{"compound": "CoMnO3(OH)", "space_group": "Pm", "method": "r2SCAN+rVV10", "bulk modulus K [GPa]": 214}
{"compound": "tetragonal thallium indium diselenide", "space_group": "I4/mcm", "method": "an optimally tuned hybrid with spin-orbit coupling", "theoretical band-gap energy [eV]": 1.06, "experimental value": "band gap = 1.2 eV (indirect)"}
{"compound": "TaCo3Ru4", "space_group": "P-6m2", "method": "r2SCAN", "maximum on-site magnetic moment [Bohr magnetons]": 1.62, "μ0M [T]": 0.00, "unsigned degree of spin polarisation at EF [%]": 0.00, "energetic preference for ferromagnetism over the lowest-lying alternative ordering [meV per magnetic atom]": -80}
{"compound": "NbSiTe", "space_group": "P4/nmm", "method": "r2SCAN", "crystallographic density Dx [g/cm^3]": 6.34, "decomposition energy ΔEd (compound minus competing phases) [meV per atom]": 31, "cohesive energy (E_coh) [eV per atom]": 5.01, "N(EF) [per eV per atom]": 0.43}